First-principles data

Y$_{2}$OI$_{2}$ [#12] was studied in r²SCAN+D3(BJ), where its mass per unit volume equals 5.115 g/cm³, its nearest-neighbor distance averaged over all atoms equals 2.574 Å, its unit-cell edge length a equals 21.33 Å, its b-axis lattice constant equals 3.989 Å, its c-axis lattice parameter equals 6.870 Å and its lattice angle β of the conventional cell equals 95.97 deg.
Within optB88-vdW, Br substituting for Se (6-fold site) in Bi3Se4 [R-3m] (1 in 16) is found to have an average DOS within approximately ±0.4 eV of the Fermi level of 0.417 states/eV per atom.
molybdenum digermanide [#180] was studied in vdW-DF3-opt1, where its heat of formation equals -0.12 eV per atom.
The $\mathrm{V_{Al}}^{×}$ defect in AlInAsSb [#160] (28-atom cell, from the pure elements) was studied in r2SCAN, where its ΔE$_{f}$ equals 3.35 eV.